First-principles data

Q: What does HSE06 give for the (100) face of FeCuCa₂O₃S [P4/nmm] (d_slab = 7.5 Å) (remark: doubtful)?
A: The calculated band gap is 1.00 eV.

Task: estimate the HSE06 result for Cr₂Ru₄BeSn intermetallic [P4/mmm] (remark: doubtful: it includes the strain energy of another functional's geometry).
Answer: ΔH_mix relative to CrRu₂Sn (Fm3̄m) and CrRu₂Be (Fm3̄m) 47.15 meV per atom